[HSE06 (partly with r²SCAN force constants) + T-matrix and Boltzmann transport] 3C-SiC, Br(C), charge state +3, free-carrier scattering neglected, defect concentration 1 × 10²⁰ cm⁻³ (remark: the same calculation in r2SCAN missed its lab check on dopants that give free carriers; the defect's scattering is probably a little low; may not be converged in the phonon mesh; from a small supercell, whose images affect the defect strongly): 200 K lattice thermal conductivity = 285 W/(m K), 400 K lattice thermal conductivity = 165 W/(m K), 600 K lattice thermal conductivity = 120 W/(m K)